First-principles data

With r²SCAN, we obtain for Li2W2O7 (P-1) a longest distance from O to its first shell of neighbours of 2.178 Å.